Computed values

| formula | method | remark | energy change on adsorbing an isolated atom on the surface (negative if bound) [eV] |
|---|---|---|---|
| single Rh atom adsorbed on a pseudomorphic Ir single layer on Rh(111) | RPBE | the same calculation in r2SCAN+rVV10 missed its lab check on metal adatoms; the added element's arrangement is assumed | -4.070 |
| a single Cu adatom on Cu(111) with Sn in a quarter of its top layer | RPBE | the same calculation in r2SCAN+rVV10 missed its lab check on metal adatoms; the added element's arrangement is assumed | -2.250 |
| Cu monomer on a monolayer of Mo strained pseudomorphically to W(110) | DFT (PBEsol) | the same calculation in r2SCAN+rVV10 missed its lab check on metal adatoms; the added element's arrangement is assumed | -3.707 |
| single Mo adatom on a MoS2 monolayer | HSE06+D3(BJ)//r2SCAN+rVV10 | the same calculation in r2SCAN+rVV10 missed its lab check on metal adatoms; functionals disagree on its spin | -1.384 |
| a single Cu adatom on one layer of pseudomorphic Cu on Mo(110) | r2SCAN+rVV10 | this method missed its lab check on metal adatoms; it's partly embedded in the top layer; the added element's arrangement is assumed | -3.546 |
| Cu monomer on a monolayer of Ru strained pseudomorphically to Ta(110) | RPBE | the same calculation in r2SCAN+rVV10 missed its lab check on metal adatoms; the clean slab's structure differs between functionals; the added element's arrangement is assumed | -2.807 |
| Cu/ZrN(100) (single adatom, bare surface) | rev-vdW-DF2 | the same calculation in r2SCAN+rVV10 missed its lab check on metal adatoms; the program warned about an electronic state | -2.246 |
| a single Al adatom on graphene | DFT (PBEsol) | the same calculation in r2SCAN+rVV10 missed its lab check on metal adatoms | -1.264 |